Calculated properties

1. In1 Lu2 Ni2 (Cmmm), in the setting with a < b: r2SCAN meta-GGA (remark: not checked against measurements) λ 0.264, λtr along the a axis 0.274, λtr (∥ b) 0.250, λtr along the c axis 0.317, logarithmically averaged phonon energy ħω_log 12.4 meV
2. CoPtO2 (R-3m): r2SCAN meta-GGA (remark: not checked against measurements) λ 0.0668, λtr along the a axis 0.0732, λtr along the c axis 0.0689, logarithmically averaged phonon energy ħω_log 16.3 meV